Simulation summary

With hybrid DFT (HSE06), we obtain for Rb₂CoPu₃O₁₂ in R3̄m, #166 a calculated VBM–CBM gap of 2.31 eV.